| Formula | Space group | Functional | Remark | Energy of mixing from TaNi2Al3 and TaNi2Ge3 in the P4/mmm structure [meV/atom] |
|---|---|---|---|---|
| TaNi2Al2Ge | I4/mmm | optB88-vdW | doubtful: it includes the strain energy of another functional's geometry | -29.17 |